Q: What does r2SCAN+rVV10 give for anatase TiO2:In,W (2 In and 1 W at Ti sites, 8-formula-unit cell) (energetically preferred among sampled configurations, mechanically free, P1 structure, axes a ≤ b of the anatase parent cell) (remark: not checked against measurements; from finite fields, so perhaps 2-3% low)?
A: The ε∞ along a is 5.26, the clamped-ion permittivity along the b axis is 5.15 and the optical permittivity ε∞ along c is 5.01.

Task: estimate the harmonic transition-state theory on RPBE//rev-vdW-DF2 result for the reaction Hf(N(CH3)2)* → Hf* + N(CH3)2* on Si-terminated HfSi(210) (axes b < c < a).
Answer: log10 of the forward rate coefficient in s⁻¹ at 200 °C -1.3, log10 of the forward rate coefficient in s⁻¹ at 300 °C 1.3, log10 of the forward rate coefficient in s⁻¹ at 400 °C 3.1 and log10 of the backward rate constant in site⁻¹ s⁻¹ at 300 °C and unit coverages 7.8

Q: What does binary-encounter-Bethe (BEB) theory on Hartree-Fock orbitals with an ωB97M-V threshold give for gaseous RuI2(CO)2 (name: dicarbonyldiiodoruthenium) (remark: not checked against measurements; Hartree-Fock's electronic state may differ from DFT's)?
A: The peak value of the total electron ionisation cross-section Q_ion is 19.4 Å² and the peak position of the electron-impact ionization cross section is 67 eV.

Q: What does transition-state theory on ωB97M-V//r2SCAN+rVV10 give for the reaction O-H* + HfCl4 → O-HfCl3* + HCl at a full inhibitor layer of butanethiol (bound by BuSH + OH* → C4H9S* + H2O; 2.7 per nm²) on amorphous TiO2 with 4.1 OH per nm² (1.46 nm² cell, gas at 10 Pa) (remark: not checked against measurements; one patch of a glass that a learned potential made; with estimated vibrations)?
A: The Arrhenius activation energy for desorption of the gaseous product at 250 °C is 0.54 eV and the log10 k_des (k_des in s⁻¹) for the gaseous product at 250 °C is 10.6.

Q: What does HSE06 ΔSCF give for a Si atom (bonded to 4 O at 1.58 to 1.75 Å; 2.6 Å from the defect's centre; 1.2 Å into the amorphous SiO2 from the interface) at an O vacancy (charge +2; 2.7 Å into the amorphous SiO2 from the interface) in a stack of SiO2 over Si3N4 (remark: atoms' shifts narrowly missed their lab check; one small model of the interface; the frozen core made Si's shifts 12% too large in test molecules)?
A: The Si 2p binding energy shift with respect to the same atom without the defect is 1.95 eV.

Q: What does r2SCAN meta-GGA give for a defect pair of a Si-on-N antisite and a N vacancy in beta-trisilicon tetranitride (charge +2, on the N site with 3 Si at 1.73 to 1.74 Å and the N site with 3 Si at 1.73 Å, atom: N with 4 Si at 1.86 to 1.92 Å, 1.9 Å from the defect) (remark: leaves out electrons in basins with no nucleus)?
A: The QTAIM atomic charge of N in the ground state is -2.30 e and the Bader charge difference Δq of N (defective minus pristine crystal) is 0.01 e.

Q: What does rev-vdW-DF2//r2SCAN+rVV10 give for BCl3 adsorbed on a free monolayer of WSe2 (coverage 0.66 per nm², intact) (remark: not checked against measurements)?
A: The binding energy to the surface (negative if bound) is -0.34 eV.

Q: What does GGA-PBEsol give for interstitial In (In_{i}) diffusion in hafnium(IV) oxide (HfO2) (Pca2_1, #29) (path: the lowest for long-range travel along one line, charge +1) (remark: not checked against measurements)?
A: The migration energy barrier is 1.37 eV.

Q: What does HSE06 (partly with r2SCAN force constants) + T-matrix and Boltzmann transport give for interstitial O in C (Fd-3m) (neutral, 1e20 defects/cm³) (remark: the same calculation in r2SCAN missed its lab check; from a small supercell, whose images affect the defect strongly)?
A: The average inverse phonon lifetime due to defects at 4 THz is 42 ns⁻¹, the average inverse phonon lifetime due to defects at 6 THz is 0.86 ns⁻¹, the average inverse phonon lifetime due to defects at 8 THz is 2.3 ns⁻¹, the average inverse phonon lifetime due to defects at 12 THz is 38 ns⁻¹, the average inverse phonon lifetime due to defects at 16 THz is 74 ns⁻¹ and the average inverse phonon lifetime due to defects at 24 THz is 79 ns⁻¹.

Q: What does r2SCAN ΔSCF on r2SCAN+rVV10 geometries give for a C atom (in C2H5Ga; bonded to 3 H and C) of the adsorbed product of the step O-H* + O-GaEt2* → (O)2GaEt* + C2H6 (earlier: GaEt3 binds at O-H and loses Et as C2H6) on amorphous SiO2 with 4.1 OH per nm² (coverage 0.69 per nm²) (remark: its lab check passed, but had no case like this; one small patch, and a learned potential made the glass; the surface is metastable, as it has a lower form; the product may have lower forms)?
A: The C 1s core-level binding energy (CLBE, from the surface's pre-adsorption vacuum level, aligned to one measured peak) is 290.51 eV.

Q: What does rev-vdW-DF2 give for atomic H adsorbed on Ru(0001) precovered with 1.9 dmpd per nm² (1.59 nm² cell, dmpd: 2,4-dimethylpentadienyl)?
A: The shortest H–Ru bond length between adsorbate and surface is 1.86 Å.

Q: What does PBE0-D3(BJ)//ωB97X-D3(BJ) give for the gas-phase dissociation MoCl5(OMe2) → MoCl4(OMe2) + Cl (remark: not checked against measurements)?
A: The ΔE_diss(0 K) is 1.79 eV.